Simulation summary

HSE gives trigonal KCdCrF6 (P-31c, trigonal) a computed direct gap Eg^dir of 5.71 eV.
HSE gives tetragonal Cs2TcI2Br4 (I4/mmm, tetragonal) a computed direct gap Eg^dir of 2.30 eV.
HSE predicts that rhombohedral PuWO6 (R-3, rhombohedral) has a computed direct gap Eg^dir of 2.20 eV.
HSE gives orthorhombic Ag2GaSbS4 (Pmn21, orthorhombic) a computed direct gap Eg^dir of 2.30 eV, a computed Eg (with SOC) of 1.99 eV and a computed smallest same-k valence-to-conduction gap with SOC of 2.27 eV.
r2SCAN+U gives orthorhombic In3VF6 (Pnnm, orthorhombic) a computed direct gap Eg^dir of 1.30 eV.
HSE gives Li4RhHfO6 (C2) a computed direct gap Eg^dir of 1.77 eV.
GW (G0W0 from r2SCAN) gives BaSbSe2F (P-1) a computed direct gap Eg^dir of 2.58 eV, a quasiparticle weight at the valence band maximum of 0.76, a QP renormalization factor Z_CBM of 0.79, a computed Eg (with SOC) of 2.27 eV and a computed smallest same-k valence-to-conduction gap with SOC of 2.48 eV.
HSE gives cubic SnF3 (Fm-3m, cubic) a computed direct gap Eg^dir of 4.70 eV, a computed Eg (with SOC) of 4.12 eV and a computed smallest same-k valence-to-conduction gap with SOC of 4.68 eV.
HSE predicts that Ag2Sc2HfS6 (P-31m) has a computed direct gap Eg^dir of 2.29 eV, a computed Eg (with SOC) of 1.82 eV and a computed smallest same-k valence-to-conduction gap with SOC of 2.29 eV.
HSE gives monoclinic C18H12N2NiS2 (P21/c, monoclinic) a computed direct gap Eg^dir of 1.90 eV.
HSE predicts that monoclinic CsAgIrF6 (C2, monoclinic) has a computed direct gap Eg^dir of 2.17 eV.
HSE predicts that trigonal Li2AcRhH8 (P-3m1, trigonal) has a computed direct gap Eg^dir of 3.33 eV, a computed Eg (with SOC) of 2.90 eV and a computed smallest same-k valence-to-conduction gap with SOC of 3.26 eV.
HSE gives monoclinic LaMoO4F (P21/c, monoclinic) a computed direct gap Eg^dir of 5.55 eV and a computed Eg (with SOC) of 5.46 eV.
HSE predicts that C13H8BrClFNO (P-1) has a computed direct gap Eg^dir of 3.04 eV and a computed Eg (with SOC) of 2.99 eV.
HSE predicts that hexagonal GdHBrCl (P-6m2, hexagonal) has a computed direct gap Eg^dir of 4.90 eV.
HSE gives C11H21NO4 (P21) a computed direct gap Eg^dir of 6.67 eV and a computed Eg (with SOC) of 6.67 eV.